First-principles data

With DFT-r2SCAN, we obtain for LiAg6F12 (R-3) a density of 5.54 g/cm³, an energy above competing phases of 48 meV/atom, a cohesive energy of 2.99 eV/atom and a states at Fermi level of 0.37 per eV per atom. With r2SCAN+rVV10, we obtain for famatinite-type Cu₃AsSe₄ a density of 5.72 g/cm³, an energy above competing phases of -6 meV/atom, a cohesive energy of 3.46 eV/atom and a states at Fermi level of 0.23 per eV per atom. Experiment gives Cu3AsSe4 (I-42m) a density of 5.74 g/cm³ (298 K, pycnometric). With r2SCAN+rVV10, we obtain for SnIn₂Rh₂ (P3̄m1) a density of 9.74 g/cm³, an energy above competing phases of 15 meV/atom, a cohesive energy of 4.57 eV/atom and a states at Fermi level of 0.40 per eV per atom. Calculations on ordered Hf₀.₂₅Zr₀.₇₅N (R3̄m) with revTPSS yield a density of 8.86 g/cm³ and a states at Fermi level of 0.31 per eV per atom. With r2SCAN+U, we obtain for Fe₈Co₃ZnO₁₆ (P1) a density of 5.27 g/cm³ and an energy above competing phases of 2 meV/atom. With DFT-r2SCAN, we obtain for Ce3BiO4 (P4/mmm) a density of 7.63 g/cm³, an energy above competing phases of -13 meV/atom, a cohesive energy of 6.43 eV/atom and a states at Fermi level of 0.76 per eV per atom. With DFT-r2SCAN, we obtain for Sc₂YS₄ (Cmcm) a density of 3.59 g/cm³, an energy above competing phases of 19 meV/atom, a cohesive energy of 5.70 eV/atom and a states at Fermi level of 0.41 per eV per atom. Calculations on Er3GaTe2 (Immm) with r2SCAN+rVV10 yield a density of 8.44 g/cm³, an energy above competing phases of 20 meV/atom and a states at Fermi level of 0.25 per eV per atom. Calculations on Os₇B₃ (P6₃mc) with DFT-r2SCAN yield a density of 19.33 g/cm³, an energy above competing phases of 259 meV/atom, a cohesive energy of 7.44 eV/atom and a states at Fermi level of 0.59 per eV per atom. Calculations on Rh₅TaTi₆ (P4/mmm) with DFT-r2SCAN yield a density of 8.97 g/cm³, an energy above competing phases of 41 meV/atom, a cohesive energy of 5.95 eV/atom and a states at Fermi level of 0.96 per eV per atom. With DFT-r2SCAN, we obtain for Ag₂Sr₅O₈ (I4/mmm) a density of 5.78 g/cm³, an energy above competing phases of -12 meV/atom and a cohesive energy of 4.62 eV/atom. Calculations on MnSr₃N₃ (P6₃/m) with DFT-r2SCAN yield a density of 4.49 g/cm³, an energy above competing phases of -26 meV/atom, a cohesive energy of 4.17 eV/atom and a states at Fermi level of 0.45 per eV per atom. With DFT-r2SCAN, we obtain for Zr₃SiO₈ (I4̄2m) a density of 5.53 g/cm³, an energy above competing phases of 47 meV/atom and a cohesive energy of 7.24 eV/atom. With DFT-r2SCAN, we obtain for Zr4GeC3 (P63/mmc) a density of 6.62 g/cm³, an energy above competing phases of -3 meV/atom, a cohesive energy of 7.16 eV/atom and a states at Fermi level of 0.24 per eV per atom. Calculations on AuSbAs (P2₁3) with DFT-r2SCAN yield a density of 9.53 g/cm³, an energy above competing phases of 28 meV/atom, a cohesive energy of 2.95 eV/atom and a states at Fermi level of 0.48 per eV per atom. Calculations on VZnMg₁₄O₁₆ (P4/mmm) with r2SCAN+U yield a density of 3.94 g/cm³ and an energy above competing phases of 25 meV/atom.